## In2Ga3AsSb4(100) surface in Imm2, film thickness 6.6 Å
HSE results
calculated lowest direct bandgap: 0.725 eV

## MgBeSe2(010) surface in Cm, film thickness 9.6 Å
HSE results
electron affinity (EA): 2.95 eV

## MoVTe4 in P-3m1, neutral antisite molybdenum on the tellurium sublattice (Mo_{Te}) (site 3 of 4), 36-atom cell, chemical potentials of the pure elements
rVV10 results
E_f: 2.90 eV

## Mg2Hf2SbAs in Cmcm
r²SCAN+rVV10 results
remark: doubtful: it includes the strain energy of another functional's geometry
ΔE_mix vs. I4/mmm MgHfSb and I4/mmm MgHfAs: 21.52 meV/atom